First-principles data

We ran r2SCAN on GaBiTa2O8 (space group Cm, no. 8) and found that its cell volume per atom is 12.6 Å3/atom.

When CeAg3As2 (space group P-3m1) (on the lattice of CeAg3Sb2) is calculated with r2SCAN, the computed energy band gap is 0.00 eV.